compound, space group, case, theory, N↑ − N↓ summed over all Hf atoms [electrons], N↑ − N↓ summed over all O atoms [electrons], N↑ − N↓ summed over all Sc atoms [electrons], N↑ − N↓ summed over all Si atoms [electrons]
monoclinic HfO2, P21/c, "Sc on Hf's site next to Si on Hf's site, charge -2, spin 1/2, about C1 symmetry", HSE06, 0.04, 0.34, 0.00, 0.61